First-principles data

Compound; Case; Method; Remark; Result
interstitial O in amorphous In-Ga-Zn oxide (In:Ga:Zn = 4:1:1); at a site where it rests at charge 0 as a peroxide ion, with O bonded to In at 2.15 Å, In at 2.37 Å, and O bonded to In at 2.15 Å, In at 2.28 Å, In at 2.38 Å; HISS; "a learned potential made the glass; not checked against measurements, and a related check on crystals missed; a single hole may be bound too weakly; one site in one model"; correlation energy U including structural relaxation -1.11 eV
C on Si's site near the interface of nitrided SiO2 on 4H-SiC(11-20); 2.3 Å into the 4H-SiC from interface 2, at a site bonded to 3 C + 1 N; HISS; "one site in one model; the same calculation in HSE06 missed its lab check"; "spacing of the (q/q−1) and (q+1/q) charge transition levels, U_eff = ε(q/q−1) − ε(q+1/q), at q = 0 3.61 eV; spacing of the (q/q−1) and (q+1/q) charge transition levels, U_eff = ε(q/q−1) − ε(q+1/q), at q = -1 0.26 eV"
interstitial O2 molecule in a-InGaO with In:Ga = 2:1; cavity-adjacent site, triplet η¹-O2 on In when q = 0, r(In–O) = 2.46 Å, terminal O not metal-coordinated; HSE06 hybrid DFT; "a learned potential made the glass; not checked against measurements, and a related check on crystals missed; one site in one model"; correlation energy U including structural relaxation 0.60 eV
substitutional nitrogen impurity (N_O) in amorphous In-Ga-Zn-O of composition In:Ga:Zn = 1:2:1; O site with d(O–Ga) = 1.84 Å, d(O–Zn) = 1.92 Å, d(O–In) = 2.10 Å in the defect-free cell; HSE06 (relaxed in HSE06); "a learned potential made the glass; not checked against measurements, and a related check on crystals missed; one site in one model; includes a lasting rearrangement of the glass"; correlation energy U including structural relaxation 1.07 eV
interstitial hydrogen near the interface between SiO2 and Si(111); distance to interface 2 = 5.3 Å, in a-SiO2, CN(O) = 1 at q = +1, CN(Si) = 1 at q = -1; TASK; "one site in one model; the same calculation in HSE06 missed its lab check"; spacing of the (q/q−1) and (q+1/q) charge transition levels, U_eff = ε(q/q−1) − ε(q+1/q), at q = 0 -1.07 eV
O vacancy close to the GaN(0001)/Al2O3 interface; 4.7 Å into amorphous Al2O3 from interface 2 (N face, (000-1), of GaN), site bonded to 3 Al; HISS; "one site in one model; includes a wider rearrangement of the stack; a lower structure may be missing; the same calculation in HSE06 missed its lab check"; spacing of the (q/q−1) and (q+1/q) charge transition levels, U_eff = ε(q/q−1) − ε(q+1/q), at q = +1 0.29 eV
interstitial O in a-InGaZnO4 at a reduced density of 4.75 g/cm³; at a site where it rests at charge 0 as a peroxide ion, with O bonded to Ga at 1.94 Å, Zn at 2.21 Å, and O bonded to Ga at 2.05 Å, In at 2.21 Å; r2SCAN meta-GGA; "a learned potential made the glass; not checked against measurements, and a related check on crystals missed; a single hole may be bound too weakly; one site in one model; includes a lasting rearrangement of the glass"; correlation energy U including structural relaxation -0.04 eV
+2 charged peroxide defect (self-trapped holes) in amorphous Ga2O3; within a few Å of an O site at EV, initial d(O–Ga) = 1.87, 1.98, 2.07 Å; HISS; "a learned potential made the glass; not checked against measurements, and a related check on crystals missed; a single hole may be bound too weakly; one site in one model"; correlation energy U including structural relaxation -0.45 eV
N on O's site in amorphous Ga-Zn oxide (Ga:Zn = 1:5); at an O site originally bonded to Zn at 1.82 Å, Zn at 2.05 Å, Zn at 2.12 Å, Zn at 2.18 Å; HSE06 hybrid DFT; "a learned potential made the glass; not checked against measurements, and a related check on crystals missed; a single hole may be bound too weakly; one site in one model"; correlation energy U including structural relaxation 0.58 eV
self-trapped-hole peroxide center with net charge +2 in amorphous Ga-Zn mixed oxide ([Ga]:[Zn] = 5:1); in the few-Å vicinity of a VBM O atom, initially threefold coordinated (Ga 1.83 Å, Ga 1.84 Å, Zn 2.01 Å); HISS; "a learned potential made the glass; not checked against measurements, and a related check on crystals missed; a single hole may be bound too weakly; one site in one model; a lower form of another sort isn't counted"; correlation energy U including structural relaxation -2.28 eV
interstitial O in amorphous In-Zn-O with an In/Zn atomic ratio of 1/3; at a site where it rests at charge 0 as a peroxide ion, with O bonded to Zn at 2.00 Å, Zn at 2.08 Å, Zn at 2.22 Å, and O bonded to Zn at 2.04 Å, In at 2.13 Å, Zn at 2.13 Å; HSE06 (relaxed in HSE06); "a learned potential made the glass; not checked against measurements, and a related check on crystals missed; one site in one model; a lower form of another sort isn't counted"; correlation energy U including structural relaxation -0.50 eV
N on O's site in amorphous In-Zn oxide (In:Zn = 1:2); at an O site originally bonded to Zn at 1.88 Å, Zn at 1.92 Å, Zn at 1.94 Å, Zn at 2.12 Å; HISS; "a learned potential made the glass; not checked against measurements, and a related check on crystals missed; a single hole may be bound too weakly; one site in one model"; correlation energy U including structural relaxation 0.53 eV
N_O in amorphous In-Ga oxide (In:Ga = 3:1); first shell of the O site before the defect is introduced: Ga at 1.95 Å, In at 2.14, 2.26 and 2.45 Å; DD-PBE0; "a learned potential made the glass; not checked against measurements, and a related check on crystals missed; a single hole may be bound too weakly; one site in one model"; correlation energy U including structural relaxation -0.24 eV
a Si vacancy near the interface of Si3N4 on Si(001); 5.5 Å into the Si from interface 2, at a site bonded to 4 Si; TASK; "one site in one model; the same calculation in HSE06 missed its lab check"; spacing of the (q/q−1) and (q+1/q) charge transition levels, U_eff = ε(q/q−1) − ε(q+1/q), at q = -1 0.23 eV
HfO2/SiO2/Si(110); Si dangling bond (backed by three Si, a centre of the Pb family) near the interface, in the silicon, 0.8 Å away from interface 1 with SiO2, top (110) face; r2SCAN meta-GGA; "one site in one model; the same calculation in HSE06 failed its lab check"; spacing of the (q/q−1) and (q+1/q) charge transition levels, U_eff = ε(q/q−1) − ε(q+1/q), at q = 0 0.70 eV
substitutional nitrogen impurity (N_O) in amorphous In-Ga-Zn-O of composition In:Ga:Zn = 3:1:1; O site, original bond lengths Ga–O 1.86 Å, Zn–O 2.06 Å, In–O 2.34 and 2.48 Å; DD-PBE0; "a learned potential made the glass; not checked against measurements, and a related check on crystals missed; a single hole may be bound too weakly; one site in one model"; correlation energy U including structural relaxation -0.50 eV
O vacancy in the vicinity of the a-Al2O3/a-HfO2 interface; distance to interface 2 = 0.5 Å, in a-Al2O3, nearest neighbors 2 × Al, 1 × Hf; HSE06 hybrid DFT; "one site in one model; a nearby site is lower; a lower state of another sort isn't counted; not converged with the cell's size; a lower structure may be missing; this method missed its lab check"; spacing of the (q/q−1) and (q+1/q) charge transition levels, U_eff = ε(q/q−1) − ε(q+1/q), at q = +1 -0.21 eV
peroxide center from intrinsic hole trapping (q = +2) in amorphous indium-gallium-zinc oxide with a metal atom ratio of 1:4:1; on atoms within a few angstroms of one oxygen site at the valence band top, originally bonded to gallium at 1.82 Å, zinc at 2.00 Å and indium at 2.12 Å; HSE06 (relaxed in HSE06); "a learned potential made the glass; not checked against measurements, and a related check on crystals missed; one site in one model"; correlation energy U including structural relaxation -0.03 eV
V_O near the interfaces of a Hf0.5Zr0.5O2/SiO2 bilayer on Si(001); 4.7 Å into the amorphous Hf0.5Zr0.5O2 from interface 3, the second interface of SiO2 with Hf0.5Zr0.5O2, at a site bonded to 2 Hf + 1 Zr; HSE06 hybrid DFT; "one site in one model; includes a wider rearrangement of the stack; not converged with the cell's size; a lower structure may be missing; this method missed its lab check"; spacing of the (q/q−1) and (q+1/q) charge transition levels, U_eff = ε(q/q−1) − ε(q+1/q), at q = +1 -0.77 eV
substitutional nitrogen impurity (N_O) in amorphous In-Ga-Zn-O of composition In:Ga:Zn = 1:1:2; O site originally coordinated by two Ga at 1.80 and 1.88 Å and one Zn at 1.96 Å; r2SCAN meta-GGA; "a learned potential made the glass; not checked against measurements, and a related check on crystals missed; a single hole may be bound too weakly; one site in one model"; correlation energy U including structural relaxation 0.68 eV
an O vacancy near the interface of orthorhombic Hf0.5Zr0.5O2(100) on amorphous SiO2; 0.3 Å into the orthorhombic Hf0.5Zr0.5O2 from interface 1, at a site bonded to 1 Hf + 1 Si + 1 Zr; r2SCAN meta-GGA; "one site in one model; the same calculation in HSE06 missed its lab check"; "spacing of the (q/q−1) and (q+1/q) charge transition levels, U_eff = ε(q/q−1) − ε(q+1/q), at q = +1 -1.46 eV; spacing of the (q/q−1) and (q+1/q) charge transition levels, U_eff = ε(q/q−1) − ε(q+1/q), at q = 0 1.87 eV; spacing of the (q/q−1) and (q+1/q) charge transition levels, U_eff = ε(q/q−1) − ε(q+1/q), at q = -1 0.09 eV"
V_O near the HfO2/Si(001) interface; 1.0 Å into the amorphous HfO2 from interface 2, the lower (001) face of Si against HfO2, at a site bonded to 1 Hf + 1 Si; r2SCAN meta-GGA; "one site in one model; a lower structure may be missing; the same calculation in HSE06 missed its lab check"; spacing of the (q/q−1) and (q+1/q) charge transition levels, U_eff = ε(q/q−1) − ε(q+1/q), at q = +1 0.15 eV
N_O in amorphous In-Ga oxide (In:Ga = 1:1); former O site (originally 3 × Ga at 1.89/1.92/2.20 Å, 1 × In at 2.16 Å); DD-PBE0; "a learned potential made the glass; not checked against measurements, and a related check on crystals missed; a single hole may be bound too weakly; one site in one model; includes a lasting rearrangement of the glass"; correlation energy U including structural relaxation -0.31 eV
O vacancy in the vicinity of the a-InGaZnO4/a-Al2O3 interface; 1.4 Å from interface 2 in a-Al2O3, coordinated by 3 Al; HSE06 hybrid DFT; "one site in one model; a nearby site is lower; a lower state of another sort isn't counted; not converged with the cell's size; a lower structure may be missing; this method missed its lab check"; spacing of the (q/q−1) and (q+1/q) charge transition levels, U_eff = ε(q/q−1) − ε(q+1/q), at q = +1 -1.90 eV
substitutional nitrogen impurity (N_O) in amorphous In-Ga-Zn-O of composition In:Ga:Zn = 5:1:6; O site with d(O–Ga) = 1.82 Å, d(O–Zn) = 1.85 Å, d(O–In) = 2.06 Å in the defect-free cell; HSE06 hybrid DFT; "a learned potential made the glass; not checked against measurements, and a related check on crystals missed; a single hole may be bound too weakly; one site in one model"; correlation energy U including structural relaxation -0.21 eV
N_O in amorphous In-Ga oxide (In:Ga = 1:5); O site originally coordinated by two Ga at 1.82 and 1.85 Å and one In at 2.13 Å; HSE06 (relaxed in HSE06); "a learned potential made the glass; not checked against measurements, and a related check on crystals missed; one site in one model"; correlation energy U including structural relaxation 0.48 eV
O vacancy near the interface of monoclinic HfO2 with its (001) face on amorphous SiO2; interface 2, 3.5 Å deep in monoclinic HfO2, 3 bonds to Hf; TASK; "one site in one model; a nearby site is lower; a lower state of another sort isn't counted; the same calculation in HSE06 missed its lab check"; spacing of the (q/q−1) and (q+1/q) charge transition levels, U_eff = ε(q/q−1) − ε(q+1/q), at q = 0 1.27 eV
N on O's site in amorphous In-Ga-Zn oxide (In:Ga:Zn = 2:1:2); at an O site originally bonded to Zn at 1.97 Å, In at 2.04 Å, In at 2.09 Å; DD-PBE0; "a learned potential made the glass; not checked against measurements, and a related check on crystals missed; a single hole may be bound too weakly; one site in one model"; correlation energy U including structural relaxation 0.80 eV
O vacancy in the vicinity of the a-In3GaZn2O8/a-Al2O3 interface; d = 2.8 Å from interface 2 into a-In3GaZn2O8, first shell 1 Ga / 1 In / 1 Zn; HISS; "one site in one model; includes a wider rearrangement of the stack; not converged with the cell's size; a lower structure may be missing; the same calculation in HSE06 missed its lab check"; spacing of the (q/q−1) and (q+1/q) charge transition levels, U_eff = ε(q/q−1) − ε(q+1/q), at q = +1 -1.04 eV
interstitial O in amorphous In-Zn-O with an In/Zn atomic ratio of 1/5; where at net charge 0 the defect is a peroxide dumbbell, its two O ends bound to Zn at 1.99/2.01/2.30 Å and 1.96/2.05 Å respectively; DD-PBE0; "a learned potential made the glass; not checked against measurements, and a related check on crystals missed; a single hole may be bound too weakly; one site in one model"; correlation energy U including structural relaxation -1.05 eV
substitutional nitrogen impurity (N_O) in amorphous In-Ga-Zn-O of composition In:Ga:Zn = 2:3:1; O site, original bond lengths Ga–O 1.91 Å, Zn–O 1.95 and 1.98 Å, In–O 2.20 Å; HISS; "a learned potential made the glass; not checked against measurements, and a related check on crystals missed; a single hole may be bound too weakly; one site in one model; includes a lasting rearrangement of the glass"; correlation energy U including structural relaxation -0.70 eV
interstitial hydrogen near the interface between Si2N2O and Si(001); distance to interface 2 = 4.5 Å, in a-Si2N2O, CN(N) = 1 at q = +1, CN(Si) = 2 at q = -1; r2SCAN meta-GGA; "one site in one model; its depth differs with its charge; the same calculation in HSE06 missed its lab check"; spacing of the (q/q−1) and (q+1/q) charge transition levels, U_eff = ε(q/q−1) − ε(q+1/q), at q = 0 -3.93 eV